Computed values

PBEsol+DMFT at 600 K with no U on the anions, paramagnetic gives tetragonal CuF4Rb (No. 140) (double counting: following, kelvin: 600) a DMFT gap in the paramagnetic phase of 0.0 eV, a m*/m_band (DMFT) of 1.5, a DMFT Sommerfeld coefficient Cel/T per formula unit of 6.3 mJ/(mol K²), a largest screened local moment along one axis from paramagnetic DMFT of 0.3 μ_B and a largest equal-time local moment ⟨m_z²⟩^(1/2) from dynamical mean-field theory (DMFT) of 0.99 μ_B.
PBEsol+DMFT at 600 K with a fixed double counting, paramagnetic gives cubic Laves phase Fe2Gd (double counting: fixed, kelvin: 600) a DMFT gap in the paramagnetic phase of 0.0 eV, a m*/m_band (DMFT) of 3.1, a DMFT Sommerfeld coefficient Cel/T per formula unit of 56.0 mJ/(mol K²), a long-time local moment from DMFT of 1.5 μ_B and an instantaneous local moment from dynamical mean-field theory of 2.25 μ_B.
PBEsol+DMFT at 600 K with a fixed double counting, paramagnetic gives Mo3Mn3C (Fd-3m) (double counting: fixed, kelvin: 600) a DMFT gap in the paramagnetic phase of 0.0 eV, a m*/m_band (DMFT) of 2.3, a DMFT Sommerfeld coefficient Cel/T per formula unit of 36.2 mJ/(mol K²), a long-time local moment from DMFT of 1.4 μ_B and an instantaneous local moment from dynamical mean-field theory of 2.51 μ_B.
PBEsol+DMFT at 600 K with a fixed double counting, paramagnetic predicts that CaNiAsH (P4/nmm) has a DMFT gap in the paramagnetic phase of 0.0 eV, a m*/m_band (DMFT) of 1.2, a DMFT Sommerfeld coefficient Cel/T per formula unit of 4.8 mJ/(mol K²), a largest equal-time local moment ⟨m_z²⟩^(1/2) from dynamical mean-field theory (DMFT) of 1.00 μ_B and a largest screened local moment along one axis from paramagnetic DMFT of 0.1 μ_B.
PBEsol+DMFT at 600 K with a fixed double counting, paramagnetic predicts that Mn4FeIr (Cmmm) (double counting: fixed, kelvin: 600) has a DMFT gap in the paramagnetic phase of 0.0 eV, a largest screened local moment along one axis from paramagnetic DMFT of 3.2 μ_B and a largest equal-time local moment ⟨m_z²⟩^(1/2) from dynamical mean-field theory (DMFT) of 3.49 μ_B.
PBEsol+DMFT at 600 K with U = 5.5 eV, paramagnetic predicts that tetragonal AgCs2F6Mg (No. 123) (u: 5.5, double counting: following, kelvin: 600) has a DMFT gap in the paramagnetic phase of 1.5 eV, a largest screened local moment along one axis from paramagnetic DMFT of 0.8 μ_B and a largest equal-time local moment ⟨m_z²⟩^(1/2) from dynamical mean-field theory (DMFT) of 0.93 μ_B.
PBEsol+DMFT at 600 K with U = 5.6 eV, paramagnetic gives CaCr2O4 spinel (u: 5.6, double counting: following, kelvin: 600) a DMFT gap in the paramagnetic phase of 3.1 eV, a largest screened local moment along one axis from paramagnetic DMFT of 2.9 μ_B and a largest equal-time local moment ⟨m_z²⟩^(1/2) from dynamical mean-field theory (DMFT) of 3.08 μ_B.
PBEsol+DMFT at 600 K with a fixed double counting, paramagnetic gives tetragonal Co2CsS2 (No. 139) (double counting: fixed, kelvin: 600) a DMFT gap in the paramagnetic phase of 0.0 eV, a m*/m_band (DMFT) of 3.3, a DMFT Sommerfeld coefficient Cel/T per formula unit of 56.5 mJ/(mol K²), a largest screened local moment along one axis from paramagnetic DMFT of 1.4 μ_B and a largest equal-time local moment ⟨m_z²⟩^(1/2) from dynamical mean-field theory (DMFT) of 1.87 μ_B.